{"formula": "MnO", "sg": "Cm", "xc": "BLYP", "largest local spin magnetic moment μ_spin [μ_B]": 4.152, "lab value": "MnO (Fm-3m): ordered moment 5 μB (for Mn, neutron diffraction)"}
{"formula": "AgCuCl6", "sg": "P312", "xc": "LDA", "average DOS within approximately ±0.2 eV of the Fermi level [states/eV per atom]": 1.089}
{"formula": "HfTa₂N", "sg": "P4/nmm", "xc": "r²SCAN", "K0 [GPa]": 224}
{"formula": "Ti₄PtAl₅", "sg": "P4/mmm", "xc": "r²SCAN", "mass density [g/cc]": 5.501, "average distance from each atom to its closest neighbor [angstrom]": 2.778, "unit-cell edge length a [angstrom]": 2.844, "c-axis lattice parameter [angstrom]": 19.46, "average distance from the Pt site to its 12 nearest neighbors [angstrom]": 2.717}
{"formula": "chalcopyrite CuAlS₂", "xc": "r²SCAN", "hole effective mass (harmonic mean over directions) [mₑ]": 0.876, "lab value": "hole mass 1.1 m_e (single crystal, heavy holes, topmost valence band V1, from exciton translation mass 1.0-1.3, exciton reflectivity analysis)"}
{"formula": "L10 NbIr", "case": "-1% uniaxial strain along [001]", "xc": "HSEsol", "calculated energy band gap [eV]": 0.00, "lab value": "unstrained NbIr (phase not stated): band gap 0 eV (a metal, no gap)"}
{"formula": "C₁₁H₂₄Cl₆Ga₂Te₂", "sg": "P-1", "case": "at 1 GPa", "xc": "rev-vdW-DF2", "effective mass of electrons [mₑ]": 2.55}
{"formula": "Zr₄PtIn₂Ga", "sg": "P4/mmm", "xc": "PBEsol", "average DOS within approximately ±0.4 eV of the Fermi level [states/eV per atom]": 0.702, "ΔE relative to the I4/mmm configuration [meV per atom]": -22.57}
{"formula": "SnB2ZrO6", "sg": "R-3", "xc": "r²SCAN", "mass density [g/cc]": 4.474, "average distance from each atom to its closest neighbor [angstrom]": 1.567, "unit-cell edge length a [angstrom]": 5.050, "c-axis lattice parameter [angstrom]": 16.51, "average distance from the Zr site to its 6 nearest neighbors [angstrom]": 2.097}
{"formula": "SnCdTe₂", "sg": "R3m", "xc": "PET-OMat-S (machine-learned potential)", "formation energy [eV atom⁻¹]": -0.26}
{"formula": "CS2", "sg": "Cmce", "case": "-2.4% biaxial strain in the (001) plane, other dimensions held", "xc": "LDA", "remark": "doubtful: it relaxed to a cell whose proportions differ from the given one's by over 8%", "mean in-plane stress (negative in compression) [GPa]": -0.658}
{"formula": "LaPtGaSi", "sg": "Cmcm", "xc": "r²SCAN", "mass density [g/cc]": 8.720, "average distance from each atom to its closest neighbor [angstrom]": 2.666, "unit-cell edge length a [angstrom]": 4.375, "unit-cell edge length b [angstrom]": 17.34, "c-axis lattice parameter [angstrom]": 4.336, "average distance from the Ga site to its 3 nearest neighbors [angstrom]": 2.541}
{"formula": "V5Se4", "sg": "I4/m", "xc": "PBEsol+DMFT", "maximum long-time d-shell magnetic moment in the paramagnetic phase [μ_B]": 0.383, "maximum short-time (τ = 0) d-shell moment [μ_B]": 1.942, "quasiparticle mass enhancement": 1.420}
{"formula": "Y₄GeBiSe₂", "sg": "Imma", "case": "Imma order with 62% unlike pairs", "xc": "PET-OMAD-S (machine-learned potential)", "GH [GPa]": 38.53, "Hill Young's modulus EH [GPa]": 97.48, "maximum phonon frequency at Γ (simulation cell) [1/cm]": 218.5, "ΔE relative to the P2/m configuration [meV per atom]": 19.18, "Poisson's ratio (Voigt–Reuss–Hill average)": 0.265, "vL (polycrystal) [km s⁻¹]": 4.316}
{"formula": "Hf₂ZrNiSi₄", "sg": "Pmm2", "xc": "r²SCAN", "formation energy [eV atom⁻¹]": -0.49}
{"formula": "ordered Au₂Sn₀.₅Ge₀.₅Sb", "sg": "Imma", "case": "Imma order with 46% unlike pairs", "xc": "PET-MAD-S 1.6 (machine-learned potential)", "remark": "doubtful: it relaxed to a cell whose proportions differ from the given one's by over 8%", "volume per atom [A^3/atom]": 22.1}